Within r2SCAN meta-GGA, monoclinic Al5Pt6Mg in No. 12 (remark: metallic, and in good metals electrons carry most of the heat) is found to have a B/G of 3.33, a longitudinal wave speed c_L of 4.55 km/s, a v_t of 2.11 km/s, a Debye-averaged speed of sound of 2.37 km/s, a T_D of 289 K and a minimum lattice thermal conductivity of 0.82 W/mK.